- Sr₂Pt₃AuAl₄ (P-4m2, #115): DFT (r2SCAN) lightness (L*) 86, colour parameter a* 0.00, b* 5, metric chroma C*ab 5